NbB2 (P6/mmm), Mg migration by the interstitial mechanism | r²SCAN (remark: not checked against measurements; the ideal crystal is unstable in this method) | activation energy for migration within the (001) plane: 2.67 eV | Em (3D): 3.00 eV | highest saddle-point energy along the Mg diffusion path relative to bulk Mg: 12.26 eV | ΔE (true interstitial − most stable form, on a host atom's site): 2.34 eV | migration barrier for purely interstitial diffusion, without occupying a host lattice site: 0.32 eV
dissociation of adsorbed SiH2I2 into adsorbed SiHI2 and adsorbed H on the Si-terminated (011) surface of IrSi (b < a < c setting) precovered with 8.9 Cl per nm², 1.57 nm² surface supercell | optB88-vdW//rev-vdW-DF2 (remark: the same calculation in rev-vdW-DF2 missed its lab check on clean surfaces' barriers; only an estimate, as no saddle converged; it binds differently on the clean surface) | transition-state energy relative to that on the clean surface, both referenced to the gas phase: 1.23 eV
one additional C atom incorporated in an amorphous Ta50C25N25 matrix, in one cell, at the highest saddle of the easiest endless path, with nearby atoms N 1.92, Ta 2.10, Ta 2.16, Ta 2.18, Ta 2.33 Å away | r²SCAN (remark: a learned potential made the glass) | imaginary wavenumber of C with the host held fixed, lowest of its three modes: 372 cm^-1 | intermediate of the three vibrational eigenfrequencies of the C atom in a static host: 512 cm^-1 | ν_max of the three C modes (host fixed): 724 cm^-1
a single Si adatom on monolayer 1T-SnS2 | transition-state theory on r2SCAN+rVV10 (remark: this method missed its lab check on barriers; may depend on the cell and k-mesh) | hopping rate per path in the easiest direction at 25 °C: 1.8e+07 s⁻¹ | hopping rate per path in the easiest direction at 100 °C: 2.3e+08 s⁻¹ | hopping rate per path in the easiest direction at 250 °C: 4.2e+09 s⁻¹ | hopping rate per path in the easiest direction at 400 °C: 2.1e+10 s⁻¹